- AgLiCdSiSeS$_3$ (#1): r2SCAN calculated density 4.041 g cm⁻³, average nearest-neighbour interatomic distance 2.291 Å, unit cell dimension a 5.575 Å, b-axis lattice constant 5.594 Å, unit-cell parameter c 6.889 Å, mean nearest-neighbour (NN) distance of sulfur for a coordination number of 4 2.416 Å